Computed values

DFT-HSE06 run on monoclinic WZnO4, nitrogen at the oxygen position (N_O), 4g (0.24, 0.12, 0.6) (remark: further charges may be stable) finished: transition level above valence band (+3/+2) = 1.08 eV, transition level below conduction band (+3/+2) = 3.30 eV, transition level above valence band (+2/-1) = 1.74 eV, transition level below conduction band (+2/-1) = 2.65 eV
DFT-r2SCAN run on CdSO4 in Cmcm, (1 1 0) facet, terminated by half a layer of Cd over O finished: filled surface states above valence top = 0.21 eV, tensile surface stress averaged over directions = -0.7 N/m
DFT-HSE06 run on NbCrO4 in C2/m, (0 0 1) facet, terminated by 2 O over Cr, from the bulk band edges finished: electron affinity = 3.27 eV
DFT-r2SCAN run on Mg6TiO8 in Fm-3m, (100) surface, ending in Mg2TiO4 over O, from the bulk band edges finished: electron affinity = 1.94 eV